r2SCAN gives ordered InGa₀.₅Al₀.₅O₃ [Cm] a modulus of rigidity (G) of 67 GPa and an elastic modulus (E) of 175 GPa.

r2SCAN predicts that Pt₃In₅ [P4/nmm] has a modulus of rigidity (G) of 30 GPa and an elastic modulus (E) of 83 GPa.

r2SCAN+rVV10 predicts that Ba₅Sc₂NbO₉Br₂ [P4mm] has a modulus of rigidity (G) of 45 GPa and an elastic modulus (E) of 112 GPa.

r2SCAN+rVV10 gives BaHgS₂ [I4/mcm] a modulus of rigidity (G) of 19 GPa and an elastic modulus (E) of 49 GPa.

r2SCAN predicts that HfGeBi [P4/nmm] has a modulus of rigidity (G) of 67 GPa and an elastic modulus (E) of 164 GPa.

r2SCAN gives ordered In₀.₅Ga₀.₅S [P2₁/m] a modulus of rigidity (G) of 15 GPa and an elastic modulus (E) of 36 GPa.

r2SCAN+rVV10 gives Na₂(BH₄)Cl [I4₁/a] a modulus of rigidity (G) of 16 GPa and an elastic modulus (E) of 40 GPa.

r2SCAN gives Tm₆Ta₅C₁₁ [R-3m] a modulus of rigidity (G) of 165 GPa and an elastic modulus (E) of 396 GPa.

r2SCAN predicts that Ru₄GaAl₄Ge [Pmma] has a modulus of rigidity (G) of 109 GPa and an elastic modulus (E) of 275 GPa.

r2SCAN gives NiRu₃Os₆Cu₆Zn₂H₂ [P3m1] a modulus of rigidity (G) of 111 GPa and an elastic modulus (E) of 288 GPa.

r2SCAN+rVV10 predicts that Mg4Zn2As2Te3 [I-4m2] has a modulus of rigidity (G) of 16 GPa and an elastic modulus (E) of 44 GPa.

PBEsol predicts that Pr₂PdTiO₇ [Imma] has a modulus of rigidity (G) of 90 GPa and an elastic modulus (E) of 234 GPa.

r2SCAN gives Ti₅Ge₄ [Pnma] a modulus of rigidity (G) of 86 GPa and an elastic modulus (E) of 214 GPa.

r2SCAN+rVV10 predicts that CsIn₂Sb₃ [Pm] has a modulus of rigidity (G) of 13 GPa and an elastic modulus (E) of 34 GPa.

r2SCAN predicts that TlTa₆Se₈ [P-6] has a modulus of rigidity (G) of 53 GPa and an elastic modulus (E) of 133 GPa.

r2SCAN+U+rVV10 gives YCu₃O₆ [C2/m] a modulus of rigidity (G) of 52 GPa and an elastic modulus (E) of 138 GPa.

r2SCAN+rVV10 gives Cs₂AgVTe₄ [Fddd] a modulus of rigidity (G) of 4 GPa and an elastic modulus (E) of 12 GPa.

r2SCAN gives Ni₆SnSb [P4/mmm] a modulus of rigidity (G) of 85 GPa and an elastic modulus (E) of 221 GPa.

r2SCAN gives La₂Si [I4/mcm] a modulus of rigidity (G) of 27 GPa and an elastic modulus (E) of 68 GPa.

r2SCAN predicts that Cs₂PbW₃O₁₂ [P-3c1] has a modulus of rigidity (G) of 6 GPa and an elastic modulus (E) of 15 GPa.

r2SCAN gives Sc₅RhPd₃Cu [P4/nmm] a modulus of rigidity (G) of 42 GPa and an elastic modulus (E) of 111 GPa.

r2SCAN+rVV10 gives Cs₂AgVTeS₃ [Cc] a modulus of rigidity (G) of 6 GPa and an elastic modulus (E) of 16 GPa.

r2SCAN+D4 gives GeSi4As [R-3m] a modulus of rigidity (G) of 58 GPa and an elastic modulus (E) of 142 GPa.

r2SCAN+rVV10 predicts that ZrSn2O4 [P21/c] has a modulus of rigidity (G) of 32 GPa and an elastic modulus (E) of 77 GPa.